Calculated properties

When the reaction IrCp(CO)2* + H* → Ir(CO)2* + CpH* on Ir(211) precovered with 5.5 H per nm² (supercell area of 1.82 nm²) is calculated with optB88-vdW//rev-vdW-DF2 (remark: the same calculation in rev-vdW-DF2 missed its lab check on clean surfaces' barriers; the clean surface's value is doubtful; the barrier may be too low, as DFT didn't follow the whole path; only an estimate, as no saddle converged; the clean surface's cell may differ in width), the TS energy shift, covered minus clean surface, gas-referenced is 1.77 eV.

We ran PBEsol ΔSCF on r2SCAN+rVV10 geometries on a surface Hf atom (bonded to 4 F and 4 O; 2.2 Å below the adsorbate-free surface's top heavy atom) beside intact adsorbed ClF3 on fluorinated monoclinic HfO2(-111) surface (18.3 F/nm²) (at a coverage of 0.76/nm²) (remark: its lab check passed, but had no case like this; the surface is metastable, as it has a lower form; partly dissociated, with a bond stretched by over 18%; its calibration, in a metal, may not carry over; a bond of the surface opens; less sure for a transition metal in a compound) and found that its BE(Hf 4f7/2) relative to E_vac of the surface prior to adsorption (single-line experimental calibration) is 24.21 eV.

We ran GGA-PBEsol on the band of the Si-O stretch of OH bonded to Si (mixed with the motion of the slab's own bonds; 5 modes per cell) at the reacting site after the step O-SiMe3* + Al2Me6 → O-Al2Me5* + SiMe4 (earlier: SiMe3(NMe2) binds at O-H and loses NMe2 as HNMe2) on low-cristobalite SiO2(101) (single-silanol coverage: 4.9 nm⁻²) (1.6 nm² surface cell) (remark: the product may have lower forms) and found that its mean length of the bonds involved in the stretch is 1.629 angstrom.

When an extra He atom in amorphous TiN (in one cell, at the highest saddle of the easiest endless path, with nearby atoms N 1.96, N 2.01, N 2.13, Ti 2.14, Ti 2.16, Ti 2.17 Å away, without zero-point energy) is calculated with RPBE on rescaled r2SCAN geometries (remark: not checked against measurements; for H in metallic glasses such barriers are mostly above the measured ones; a learned potential made the glass), the activation energy for helium permeation per atom, relative to the gas is 2.81 eV and the diffusion activation energy is 2.06 eV.

We ran transition-state theory on HSE06-D3(BJ)//r2SCAN+rVV10 with a CCSD(T) cluster correction on the reaction GeH3SiH3(g) + H* → GeH3* + SiH4(g) (exchange with a surface group; the molecule's Ge atom gives one of its own H atoms to the leaving group, and takes the surface's) at a surface Ge atom next to Si on H-passivated Si(001)-2×1 (cell area 2.36 nm²) (remark: not checked against measurements) and found that its log10(k_f/s⁻¹) at 800 °C starting from the adsorbed pre-reaction complex is 6.1 and its log10(k_f/s⁻¹) at 1000 °C starting from the adsorbed pre-reaction complex is 7.3.

When the reaction RhCl(PF3)2* → Rh(PF3)2* + Cl* on Rh(111) precovered with 15.9 Zn per nm² (1.57 nm² cell) is calculated with harmonic transition-state theory on RPBE//rev-vdW-DF2 (remark: may be too fast, as any rise to the separated fragments isn't counted), the base-10 logarithm of the reactive sticking coefficient at 300 °C is 0.0.

We ran HSE on a vacancy of C next to interstitial H in 4H-SiC in P63mc (on the hexagonal site of C, net spin 1 μB at charge +2 and 0 μB at charge +1, in a metastable form at charge +1) (remark: one charge is never the lowest (negative U)) and found that its double donor level (2+/+) above E_v is 0.83 eV and its double donor level (2+/+) below E_c is 2.31 eV.

We ran ωB97X-D3(BJ) on the product complex for the gas-phase ligand-exchange reaction RhCl3 + Ga(CH3)3 → Rh(CH3)Cl2 + Ga(CH3)2Cl (spin-zero state) and found that its separation of the gallium and chlorine atoms between which the reaction forms a bond is 2.18 angstrom and its MBO(Ga–Cl) for the bond formed during the reaction is 0.90.

We ran r2SCAN on HSE06 geometries on Sc on Al's site next to interstitial N in wurtzite AlN in P63mc (charge +1, spin 1, about Cs symmetry, nucleus: Al with 4 N at 1.84 to 1.91 Å, 2.6 Å from the atom with the most spin, mean of 2 alike) (remark: the isotropic part lacks core polarization) and found that its isotropic component of the aluminum-27 hyperfine interaction is 28.1 MHz and its b(²⁷Al) = (A_∥ − A_iso)/2 is 4.43 MHz.

When iron at an interstitial site (Fe_i) in tetragonal germanium oxide is calculated with r²SCAN (remark: this charge state isn't settled), the nearest-neighbour Fe–O distance, charge state +4 is 1.80 angstrom.

We ran r2SCAN on HSE06 geometries on a lanthanum–fluorine defect pair (La_Zr–F_O) in baddeleyite (zirconium oxide) (charge +1, spin 1/2, on the O site with 3 Zr at a mean 2.09 Å, about C1 symmetry, nucleus: Zr with 7 O at 2.02 to 2.37 Å, 2.12 Å from the atom with the most spin) (remark: a lower, rearranged state exists; the isotropic part lacks core polarization; in a test radical the isotropic part was over 25% off the all-electron value) and found that its anisotropic component (A∥ − A_iso)/2 of the ⁹¹Zr hyperfine tensor is -1.32 MHz.

When interstitial F at the As core of the 30° Shockley partial in GaAs (gallium(III) arsenide) in #216 (Burgers vector 1/6⟨112⟩, line along ⟨110⟩, glide plane (111), core structure: glide set, with its core atoms paired along the line, one defect per 16.0 Å of line) is calculated with r²SCAN (remark: this method missed its lab check in Si; includes the potential of a charged line, which depends on the cell), the binding energy to the dislocation in charge state -1 (positive = attractive) is 1.14 eV.

When the gas-phase conversion of Ga(C2H5)3 to Ga(C2H5)2Br via protonolysis by HBr with release of C2H6 is calculated with transition-state theory with Eckart tunneling on PBE0-D3(BJ)//ωB97X-D3(BJ) (remark: the same calculation in ωB97M-V missed its lab check on rates), the decadic logarithm of the reaction rate constant in cm³ per molecule per second at 100 °C in the high-pressure limit is -12.7, the decadic logarithm of the reaction rate constant in cm³ per molecule per second at 200 °C in the high-pressure limit is -12.8, the decadic logarithm of the reaction rate constant in cm³ per molecule per second at 300 °C in the high-pressure limit is -12.9 and the decadic logarithm of the reaction rate constant in cm³ per molecule per second at 400 °C in the high-pressure limit is -12.9.

We ran ωB97M-V/SMD//B3LYP-D4 on the second transition state in the aqueous cleavage of the B-O bond of B(OH)2-OSi(OH)3 (a cluster model of borosilicate glass) by HF2⁻ (6 further explicit waters, etchant at 1 mol/L, associative path; at this point: H transfer) and found that its Wiberg bond index of the B–O bond to the leaving group is 0.61, its IAO atomic charge at the B centre is 0.94 e and its IAO charge q(O) of the leaving atom is -0.82 e.

We ran HSE06 ΔSCF on r2SCAN+rVV10 geometries on a surface Zn atom (bonded to 4 O; 1.1 Å below the adsorbate-free surface's top heavy atom; one of 3 alike) beside reacted AlCl3 (split into AlCl2 (on O and Zn) and Cl (on Zn)) on hydroxylated wurtzite ZnO(0001), with 5.6 bridging OH per nm² (coverage 0.92 per nm²) (remark: its lab check passed, but had no case like this; the slab has an unscreened polarization field; the slab's own field lowers the top's lines by roughly 0.2 eV against the substrate's; other products may be lower) and found that its E_B(Zn 2p3/2) − E_B(substrate Zn 2p3/2) is 0.50 eV.

When Si3H8 on Co/Si-terminated CoSi(100) with 3.2 Me-amd nm⁻² preadsorbed (1.56 nm² cell, Me-amd: N,N'-dimethylacetamidinate) is calculated with r2SCAN+rVV10//rev-vdW-DF2 (remark: the same calculation in rev-vdW-DF2 missed its lab check on clean surfaces; it may split as it lands; an adsorbate has partly split; an adsorbed state may be short-lived; the layer has a lower arrangement that the search missed; the slab's lower magnetic state isn't used; the clean surface's cell may differ in width), the adsorption energy relative to that on the clean surface (positive = destabilized) is 2.95 eV.

When a sodium–carbon defect pair (Na_i–C_Si) in silicon-I (N↑ − N↓ equivalent to 0 μB at q = +1 and 1 μB at q = 0) is calculated with HISS (remark: one charge is never the lowest (negative U); the pair isn't bound at some charges; this method missed its lab check), the donor level (+/0) above E_v is 1.25 eV and the donor level (+/0) below E_c is 0.17 eV.

When a Zn atom (bonded to 4 O; 3.89 Å from the defect) at an O vacancy holding one H (charge -1; as H on metal; the missing O was bonded to 2 Ga and 1 Zn; nearest metals Ga at 1.6 Å, Zn at 1.8 Å, Ga at 3.1 Å, Zn at 3.4 Å and Ga at 3.5 Å) in amorphous Ga-Zn-O with Ga:Zn = 2:1 is calculated with r²SCAN (remark: not checked against measurements; a learned potential made the glass; metals trap two of the electrons; without the cell's charged background, about 0.2 eV higher per unit of positive charge; with the core hole its sign may differ), the initial-state Zn 1s core-level binding energy shift relative to the Zn average in the defect-free film is -0.51 eV and the defect-induced initial-state shift in the Zn 1s binding energy of the same atom is -0.13 eV.

When an O atom (bonded to 3 In and 1 Zn; 2.74 Å from the defect) at interstitial H (charge -1; as a hydroxyl; nearest metals Zn at 2.6 Å, In at 2.6 Å, In at 2.7 Å, In at 2.8 Å and In at 2.8 Å) in amorphous In-Zn oxide (In:Zn = 5:1) is calculated with HSE06 on r2SCAN geometries (remark: such values missed their lab check; a learned potential made the glass; it may ionize in a larger cell; metals trap two of the electrons, and in HSE06 such forms are almost never as stable as charge +1; includes a lasting rearrangement of the glass), the ¹⁷O C_Q is 2.73 MHz.

We ran LAK on r2SCAN geometries on an In atom (with a share of the trapped electrons; neighbours O at 2.08, 2.17 and 2.19 Å; nearest metal Ga at 2.67 Å; 1.57 Å from the defect) at an O vacancy (charge 0; the missing O was bonded to 1 In, 1 Ga and 1 Zn; nearest metals Ga at 1.5 Å, In at 1.6 Å, Zn at 2.2 Å, Ga at 3.3 Å and Ga at 3.6 Å) in amorphous phase of In-Ga-Zn-O with 1:4:1 cation stoichiometry (remark: such values missed their lab check, which had only other elements; a learned potential made the glass) and found that its ¹¹⁵In C_Q is -343 MHz and its electric-field-gradient (EFG) asymmetry η is 0.47.

We ran LC-ωPBE-D3(BJ)/SMD//B3LYP-D4 on the aqueous reaction of water with the ZrO2 model cluster Zr(OH)3-OZr(OH)3 that breaks the Zr–O bond (no explicit water beyond the model, etchant concentration 1 mol·L⁻¹, hydrolysis mechanism) (remark: this method missed its lab check; the change with temperature is unreliable; the metal has fewer neighbors than in many solids, so may react far more easily than its film; the metal may hold too few waters; ωB97M-V's barriers on metals are below measured ones; forms with a further bridge, which can be much lower, were left out) and found that its log10 of the Eyring rate constant per bond (s⁻¹) in pure water at 80 °C is 4.6 and its log10 of the Eyring rate constant per bond (s⁻¹) in pure water at 160 °C is 6.0.

When copper replacing tantalum (Cu_Ta) in LiNbO3-type lithium tantalate is calculated with HSE (remark: less sure for a partly filled d or f shell; the host's gap is unsure; this method missed its lab check), the transition level (3−/4−) above E_v is 4.61 eV and the transition level (3−/4−) below E_c is 0.81 eV.

We ran r²SCAN on an O vacancy with added 2 H near the interface of amorphous La2O3 on amorphous SiO2 (1.6 Å into the amorphous SiO2 from interface 1) (remark: one site in one model; not checked against measurements) and found that its −ΔE for the capture of 2 free H atoms, with q = 0 before and after capture is 5.12 eV and its E_b relative to 2 free H atoms (positive if bound), E_F at the CBM of a-La2O3 is 5.12 eV.

When an O vacancy near the interface of HfO2/SiO2 on Si(001) (model 2) (0.6 Å inside a-SiO2, from interface 3, the second interface of SiO2 with HfO2, site with 1 Hf + 1 Si neighbours) is calculated with HSE (remark: one site in one model; one charge is only metastable; a nearby site is lower; a lower state of another sort isn't counted; this method missed its lab check), the E(+2/0) − E_V, with E_V of Si is -0.03 eV, the CTL (+2/0) depth below the Si CBM is 1.15 eV, the thermodynamic transition level ε(+2/0) relative to the valence band maximum of amorphous HfO2 is 2.72 eV, the E_C − E_t (+2/0, a-HfO2) is 2.83 eV, the thermodynamic transition level ε(+2/0) relative to the valence band maximum of amorphous SiO2 is 3.57 eV and the E_C − E_t (+2/0, a-SiO2) is 3.90 eV.

We ran HSE06-D3(BJ)//r2SCAN+rVV10 with a ωB97M-V cluster correction on the etch step (*N)2Si(OH)2 + H2O(g) → (*N)Si(OH)3 + *NH (H2O breaking the Si-N back bond; once the site has reacted with 1 H2O) on β-Si3N4(10-10) (NH2: 4.5 nm⁻², NH: 4.5 nm⁻²) (cell area 1.32 nm²) (remark: not checked against measurements) and found that its E_ads = E(surface + reactant) − E(surface) − E(reactant) is -0.61 eV and its ΔE_rxn from isolated reactants to product is -0.20 eV.

We ran HSE06 on r2SCAN geometries on an O atom (bonded to 3 Ga at 1.82 to 1.94 Å) in amorphous In-Ga-O with In:Ga = 1:5 (non-defective cell, melt-quench realization 4) (remark: such values missed their lab check; a learned potential made the glass) and found that its ¹⁷O C_Q is 4.44 MHz.

When an O atom (bonded to 1 In and 2 Ga; 2.04 Å from the defect) at an O vacancy (charge +2; the missing O was bonded to 2 In and 1 Ga; nearest metals In at 2.1 Å, In at 2.7 Å, Ga at 3.0 Å, Ga at 3.0 Å and Ga at 3.2 Å) in amorphous In-Ga-O with In:Ga = 1:1 is calculated with r²SCAN (remark: such values missed their lab check; a learned potential made the glass; includes a lasting rearrangement of the glass), the ¹⁷O C_Q is -5.16 MHz and the electric-field-gradient (EFG) asymmetry η is 0.86.

We ran harmonic transition-state theory on optB88-vdW//rev-vdW-DF2 on the reaction CH3C(CH2)NH* → CH2C(CH2)NH* + H* on Hf/N-terminated HfN(100) (remark: the same calculation in rev-vdW-DF2 missed its lab check on barriers) and found that its lg(k_fwd/s⁻¹) at 200 °C is 2.0, its lg(k_fwd/s⁻¹) at 300 °C is 3.7, its lg(k_fwd/s⁻¹) at 400 °C is 5.0 and its log10 of the reverse rate constant in s⁻¹ at 300 °C, per site at unit coverages is 1.4.

We ran GGA-PBEsol on MoCo2B4 in #71 (remark: not checked against measurements) and found that its Sharvin conductance per unit area through the (111) plane is 0.572 ×10¹⁵ S/m² and its ⟨G/A⟩ in the ballistic limit, averaged over all plane normals is 0.516 ×10¹⁵ S/m².

We ran LAK on r2SCAN geometries on an O atom (bonded to 2 In and 2 Zn; 2.58 Å from the defect) at an O vacancy with one H 4.8 Å away (charge -1; as H on metal; the missing O was bonded to 1 In and 2 Zn; the metals nearest to the vacant site are In at 1.4 Å, Zn at 2.0 Å, Zn at 2.5 Å, Zn at 3.1 Å and Zn at 3.3 Å) in amorphous In-Ga-Zn oxide (In:Ga:Zn = 1:1:2) (remark: such values missed their lab check; a learned potential made the glass; metals trap two of the electrons, and in HSE06 such forms are almost never as stable as charge +1) and found that its ¹⁷O C_Q is 1.87 MHz.

When C_i near the nitrided SiO2/4H-SiC(11-20) interface (4H-SiC side of interface 2, 7.3 Å deep, C_1Si_2 in the +2 state, C_1Si_3 in the -2 state) is calculated with HSE (remark: one site in one model), the net spin magnetic moment in charge state +2 is 0.00 μ_B, the nearest-neighbor distance of the C atom, to C, charge state +2 is 1.257 angstrom and the IAO atomic charge of C for the defect in charge state +2 is -0.30 e.

When antimony diffusing by the vacancy mechanism in CuAl2 (copper dialuminide) in #140 (substitutional on the Al site, paired with V_Al) is calculated with optB86b-vdW on r2SCAN geometries (remark: the same calculation in r2SCAN missed its lab check; an upper bound), the E_a for diffusion at constant c_v is 0.41 eV.